Calculated properties

At the r2SCAN molecular dynamics level, one impact of a neutral 25 eV Ne atom on H-Si(100)(2×1) with one Si-H bond on each dimer atom (along the normal, straight-in line passing 1.92 Å from Si (z = −1.2 Å) and 0.14 Å from Si (z = −2.5 Å), z from the top, slab at 0 K, depth convention positive below the host's highest atom) (remark: one trajectory, not a mean) shows a projectile kinetic energy Ek at time 27.1 fs of 4.27 eV, a projectile kinetic energy Ek at time 35.1 fs of 0.77 eV, a projectile kinetic energy Ek at time 69.8 fs of 1.47 eV, a projectile kinetic energy Ek at time 105 fs of 1.46 eV, a projectile kinetic energy Ek at time 140.2 fs of 1.55 eV and a projectile kinetic energy Ek at time 175.4 fs of 1.57 eV.